{"formula": "N segregated at the Σ3 (112)[1-10] symmetric tilt grain boundary in fcc Cu", "case": "one solute atom per 0.63 nm²", "xc": "r²SCAN", "remark": "not checked against measurements", "free surface segregation energy E_seg (bulk Cu interstitial reference, most stable site on either fracture surface, exothermic negative) [eV]": -1.20}
{"formula": "oxygen at the coincidence-lattice interface of copper (111) with the nitrogen-terminated (0001) face of WC-type TaN", "case": "one solute atom per 0.66 nm², matched at 4:3 surface cells, rotated by 30°, TaN strained by -0.6% and -0.6%", "xc": "r²SCAN", "remark": "not checked against measurements; an idealized interface, with no sites tried inside the TaN; the fracture surfaces are metastable; the host has moments that may be an artifact", "free-surface segregation energy from an interstitial site in bulk Cu (negative if bound), solute on the Cu fracture surface [eV]": -1.88}
{"formula": "boron at the coincidence-lattice interface of copper (111) with the (0001) face of β-phase Si3N4", "case": "one solute atom per 0.50 nm², matched at 9:1 surface cells, rotated by 0°, Si3N4 strained by -0.3% and -0.3%", "xc": "r²SCAN", "remark": "not checked against measurements; an idealized interface, with no sites tried inside the Si3N4; the fracture surfaces are metastable; may not be fully relaxed; the conductor would break within itself first", "free-surface segregation energy from an interstitial site in bulk Cu (negative if bound), solute on the Cu fracture surface [eV]": -0.99}
{"formula": "B at the Cu(111)/TiN(111) coincidence interface with N-terminated TiN", "case": "one solute atom per 0.66 nm², matched at 4:3 surface cells, rotated by 30°, TiN strained by -2.4% and -2.4%", "xc": "r²SCAN", "remark": "not checked against measurements; an idealized interface, with no sites tried inside the TiN", "free-surface segregation energy from an interstitial site in bulk Cu (negative if bound), solute on the Cu fracture surface [eV]": -0.35}